First-principles data

reaction Cu(cyclo[CCH2CH2CHCHCH2CH2CH])(hfac)* → Cu(hfac)* + cyclo[CCH2CH2CHCHCH2CH2CH]* on Al-terminated θ-CuAl2(001), hfac: hexafluoroacetylacetonate | harmonic transition-state theory on r2SCAN+rVV10//rev-vdW-DF2 (remark: the same calculation in rev-vdW-DF2 missed its lab check on barriers; the saddle has no imaginary mode on a rigid slab) | log10 of the backward rate constant in s⁻¹ (300 °C, per site at unit coverages) -2.3
model SiOCH: methylated a-SiO2, 2.8 Si-CH3 nm⁻², 1.4 OH nm⁻², reaction O-H* + MoOCl4 → O-MoOCl3* + HCl, 1.45 nm² supercell | optB88-vdW//r2SCAN+rVV10 (remark: not checked against measurements; one patch of a glass that a learned potential made; the slab may have a lower form) | reaction energy (from the separated reactants to the adsorbed products) -0.59 eV | reaction energy (from the separated reactants to the separated products) -0.36 eV | desorption energy of the gaseous product 0.22 eV
C6H6* on O-precovered Mo(110), 8.0 O nm⁻², surface cell area 1.12 nm² | RPBE//rev-vdW-DF2 (remark: the same calculation in rev-vdW-DF2 missed its lab check on clean surfaces; the layer rearranges into a higher form than its reference, and a lower one may exist) | adsorption energy (negative if bound) 0.04 eV | change in adsorption energy from the clean surface (positive if weaker) 0.98 eV
moly disilicide [I4/mmm], C11b phase, under uniaxial compressive stress along [001] | DFT-r2SCAN (remark: past the first instability in r2SCAN) | shortest Mo-Si distance (among the unstrained crystal's neighbours, at the highest stress) 1.84 Å | longest Mo-Si distance (among the unstrained crystal's neighbours, at the highest stress) 2.67 Å | shortest Si-Si distance (among the unstrained crystal's neighbours, at the highest stress) 1.78 Å | longest Si-Si distance (among the unstrained crystal's neighbours, at the highest stress) 2.69 Å
Ta single atom + V_S(top) + V_S(bottom), same column, in free-standing 1H-MoS2 monolayer | rev-vdW-DF2 on r2SCAN+rVV10 geometries (remark: not checked against measurements) | barrier to pass through the sheet from where it lands 3.60 eV
α-gallium mononitride, migration of the La_Ga–V_Ga pair, path: the lowest for long-range travel within one plane, charge -3 | DFT-r2SCAN (remark: not checked against measurements) | migration barrier 2.73 eV
Si(110) with one H atom bonded to every first-layer Si atom, reaction Si-H* + MoO2Cl2 → Si-MoO2Cl* + HCl (ligand exchange on a hydrogen-ended surface), 1.25 nm² surface cell | transition-state theory on r2SCAN+rVV10 (remark: not checked against measurements) | log10 of the rate constant of crossing the barrier in s⁻¹ (from the adsorbed state, 300 °C) -3.0 | log10 of the rate constant of crossing the barrier in s⁻¹ (from the adsorbed state, 400 °C) -0.7
cyclo[C(CH2CH3)CH2CH2CH2CH2CH2] adsorbed on Ru(0001) | optB88-vdW//rev-vdW-DF2 (remark: the same calculation in rev-vdW-DF2 missed its lab check) | formation energy (against CH4(g) and H2(g)) 4.80 eV
the reaction Al(Me-amd)(CH3)* → Al(Me-amd)* + CH3* on Al/Sc-terminated Al3Sc(111), Me-amd: N,N'-dimethylacetamidinate | r2SCAN+rVV10//rev-vdW-DF2 (remark: this method puts whole depositions too far uphill) | reaction energy (each species adsorbed separately) 0.25 eV
zinc-blende GaSb [F-43m], Na on Ga's site, with the pure elements as reservoirs | rev-vdW-DF2 with HSE06 band edges (remark: an unsure finite-size correction; not checked against measurements) | formation energy with Fermi level in mid gap 1.07 eV | most stable charge with Fermi level in mid gap -2 e
amorphous Ga-Zn oxide (Ga:Zn = 5:1), Ga atom (neighbours O at 1.82, 1.84 and 1.86 Å; nearest metal Ga at 2.77 Å; 1.89 Å from the defect) at an O vacancy (charge +1; the missing O was bonded to 2 Ga and 1 Zn; nearest metals Ga at 1.9 Å, Ga at 1.9 Å, Zn at 2.6 Å, Ga at 3.1 Å and Ga at 3.3 Å) | HSE06 on r2SCAN geometries (remark: not checked against measurements; a learned potential made the glass; this method's Ga and In couplings were 30 to 70% too small in two measured radicals; the isotropic part lacks core polarization; this form is never the stable one in HSE06) | isotropic ⁶⁹Ga hyperfine coupling 776 MHz | principal ⁶⁹Ga hyperfine value (smallest in size) 715 MHz | principal ⁶⁹Ga hyperfine value (middle in size) 720 MHz | principal ⁶⁹Ga hyperfine value (largest in size) 892 MHz
ruthenium monoaluminide [Pm-3m], Ti substituting for Al, chemical-potential range limited by precipitation of the pure elements or by vacancies forming spontaneously, without other compounds as competing phases | PBEsol on r2SCAN geometries (remark: not checked against measurements) | solution energy (Ru-rich, Ti from bulk Ti) -1.84 eV | solution energy (Al-rich, Ti from bulk Ti) -0.58 eV
gas-phase reaction CrO2H2 → CrO2H + H | r2SCAN-D4//PBE0-D3(BJ) (remark: not checked against measurements) | bond dissociation enthalpy at 298 K 231.6 kJ/mol
monoclinic zirconium(IV) oxide [P2_1/c], Ni substituting for Zr, lowest-energy structure taken separately for each charge | DFT-HSE06 (remark: the supercell may bias an open shell's anisotropy; not checked against measurements) | transition level above the valence band top at a hydrostatic volume change of -1.5% (-1/-2) 1.492 eV | transition level above the valence band top at a hydrostatic volume change of +1.5% (-1/-2) 1.367 eV | transition level above the valence band top at -2% biaxial strain in the (001) plane (-1/-2) 1.726 eV | transition level above the valence band top at +2% biaxial strain in the (001) plane (-1/-2) 1.255 eV | transition level above the valence band top at -1% strain under uniaxial stress along [100] (-1/-2) 1.479 eV | transition level above the valence band top at +1% strain under uniaxial stress along [100] (-1/-2) 1.366 eV
Nb4O5 [P42/nmc] | optB88-vdW//rev-vdW-DF2 (remark: not checked against measurements; open d shells are described poorly without a U) | formation energy -2.41 eV/atom
Cl2-induced oxidation in water of the Ga–P linkage in a Ga(OH)2(H2O)–PH2 cluster representing GaP, 3 additional explicit water molecules, 1 M etchant, stepwise oxidation | PBE0-D3(BJ)/SMD//B3LYP-D4 (remark: this method missed its lab check; the change with temperature is unreliable; rough, as its top isn't a saddle; the metal has fewer neighbors than in many solids, so may react far more easily than its film; the metal may hold too few waters; ωB97M-V's barriers on metals are below measured ones) | log10 of the Eyring rate per bond in s⁻¹ (80 °C, 1 mol/L of etchant) 10.9
dimolybdenum nitride [I4_1/amd], randomly distributed Mo vacancies, Mo-site fraction 9%, overall site fraction 6.2/100 | LDA on PBEsol geometries (remark: the perfect host distorts too; even the perfect host changes shape in PBEsol, so it may not keep this structure) | density of states at the Fermi level 0.49 states/(eV atom)
α-aluminum(III) oxide, Cu interstitial | DFT-r2SCAN (remark: the spin is unsure; a lower state may be missing; this charge state isn't settled) | local moment on the Cu atom (charge +3, in its PAW sphere) 0.91 μB | local moment on the Cu atom (charge +2, in its PAW sphere) 0.62 μB
m-HfO2(-111) fluorinated to 18.3 F per nm², reaction Hf(acnac)* + F* + Hacnac(g) → Hf(acnac)2* + HF(g) (acnac = 4-iminopent-2-en-2-olate) at a top Hf atom (originally bonded to already come out onto the surface, 6.3 Å from its site, and has 6 F), after surface restructuring, in a cell of 1.31 nm² | rev-vdW-DF2//r2SCAN+rVV10 (remark: not checked against measurements; the surface has many rebuilt forms, and lower ones may exist; the surface is metastable, as it has a lower form) | reaction energy of the ligand's uptake -0.70 eV
amorphous SiOCN with 11 at.% H (Si40O40N18C10H14 model), reaction Si-C + H2O → Si-OH + H-C of one molecule with one Si-C bond, at one 1.88 Å bond picked as typical, with the attacked Si bonded to 2 O, 1 N and 1 C, and the leaving C to 4 Si at angles of 105°, 111° and 122° to the bond | PBE0-D3(BJ) on r2SCAN+rVV10 geometries (remark: the glass is a bond-switching model) | calculated gap of the cell at Γ (before the molecule comes) 6.67 eV | calculated gap of the cell at Γ (with the molecule beside it, before it reacts) 6.68 eV | calculated gap of the cell at Γ (at the transition state) 6.45 eV | calculated gap of the cell at Γ (in the product) 6.56 eV
4H-SiC(0001), with one H on each top Si atom, after adsorbing 2.0 H per nm², reaction 1/2 H2(g) → H(surface), 0.98 nm² cell | rev-vdW-DF2//r2SCAN+rVV10 (remark: r2SCAN+rVV10 missed its lab check on metals; a rebuilt layer, which a real surface needn't reach; on the hexagonally stacked one of this polytype's two terraces) | mean reaction energy (from zero up to this coverage) 0.67 eV
gas-phase dissociation SbH2(OEt)⁺ → SbH2⁺ + OEt | ωB97M-V//ωB97X-D3(BJ) (remark: not checked against measurements; a structure keeps a stray imaginary mode) | dissociation energy at 0 K 2.40 eV
post-reactive complex for PtF6 + AlH(CH3)2 → PtHF5 + Al(CH3)2F (ligand exchange, gas phase), in the S = 1 spin state | r2SCAN-D4//ωB97X-D3(BJ) (remark: not checked against measurements; strong spin-orbit coupling is left out) | enthalpy at 298 K relative to the separated reactants -557.1 kJ/mol
zinc-blende AlP [F-43m], As on P's site | r2SCAN with HSE06 band edges | only stable charge 0.00 e
surface reaction CNH_ads → CN_ads + H_ads on CoSi2(110), Co/Si termination | RPBE//rev-vdW-DF2 (remark: not checked against measurements) | reaction energy (each species adsorbed separately) 0.44 eV
amorphous oxide of In and Zn in the atomic ratio 1:5, Zn atom (bonded to 5 O at 2.06 to 2.09 Å), quenched, defect-free, sample ID 1 | HSE06 on r2SCAN geometries (remark: such values missed their lab check; a learned potential made the glass) | quadrupole coupling C_Q of ⁶⁷Zn 14.8 MHz
surface reaction Al(CH3)2_ads → Al(CH3)_ads + CH3_ads over Cu(111) | rev-vdW-DF2 (remark: this method missed its lab check) | activation barrier from the adsorbed reactant 0.53 eV
elemental rhodium [Fm-3m], He interstitial at the (111) CTB | PBEsol on r2SCAN geometries (remark: not checked against measurements) | segregation energy (on the lowest site in the fault, negative if bound) -0.123 eV
NiHf2P [P2_1/m], structure optimized with r2SCAN, axes chosen so that c > a > b | PBEsol + Boltzmann transport with a constant relaxation time (remark: the same calculation in r2SCAN missed its lab check on Hall coefficients for a constant mean free path; a component's sign depends on the scattering that is assumed; so anisotropic that a polycrystal's value can lie far from the mean) | ordinary weak-field Hall coefficient at 295 K (negative if electron-like) (averaged over directions) 1.77 ×10⁻¹⁰ m³/C
ReAl6 [Cmcm] | DFT-r2SCAN (remark: not checked against measurements) | ballistic conductance per area (across the (111) plane) 0.258 ×10¹⁵ S/m² | ballistic conductance per area (mean over all planes) 0.262 ×10¹⁵ S/m²
otherwise clean pseudomorphic Si0.25Ge0.75(001)-2×1 on Si (−3.0% in-plane strain), reaction Cl* + H* → HCl(g) (recombinative desorption) at the two atoms of one dimer (Si-Cl and Si-H), 2.36 nm² surface cell | r2SCAN+rVV10 (remark: one random arrangement of the alloy) | zero-point correction to the reaction energy (to the separated products) -0.08 eV
gas-phase reaction [Ta(NH2)5]2 → 2 Ta(NH2)5 | r2SCAN-D4//PBE0-D3(BJ) (remark: not checked against measurements) | dissociation enthalpy at 298 K 122.4 kJ/mol